Simulation summary

Formula; Case; Functional; Integrated spin magnetization in the atom's Voronoi volume [electrons]; Integrated s spin density inside the atomic PAW sphere [electrons]; Atomic p spin population ρ_p (PAW sphere) [electrons]; d-orbital spin population in the atom's PAW sphere [electrons]
Si-I; Osᵢ, charge 0, spin 1, about Td symmetry, nucleus: Si with 4 Si at 2.35 to 2.39 Å and 1 Os at 2.71 Å, 2.71 Å from the atom with the most spin, mean of 6 alike; DFT-HSE06; 0.010; -0.002; -0.010; 0.008